First-principles data

## GeO2Pd in R-3m, No. 166, (0001)-plane biaxial strain: +2.4%, cell clamped out of plane
vdW-DF-cx results
electronic density of states near the Fermi level (within about 0.2 eV): 0.616 states/eV per atom
Fermi-surface average of v_F: 2.581 10⁵ m/s

## Sr2ZrTiO6 in P4/mmm
MACE-MPA-0 (machine-learned potential) results
V/N: 13.5 Å³/atom